Calculated properties

Calculations on the SiH2Cl2/cubic TaN(100) adsorption system (bare surface, distorted) (coverage 0.65 per nm², intact) with vdW-DF2 (remark: the thin slab distorts; the surface is metastable, as it has a lower form; at best metastable, as a reacted form is lower in r2SCAN+rVV10) yield a closest bonding distance of adsorbate Cl to surface Ta of 2.58 Å.